Computed values

Formula & Space group & Theory & abs. cross section per particle volume (small sphere in water, 400–700 nm) [μm²/μm³] & abs. cross section per particle volume (small sphere in water, 700–1350 nm) [μm²/μm³] \\
\hline
BaRuSi & Cmcm & r²SCAN+rVV10 & 19 & 11 \\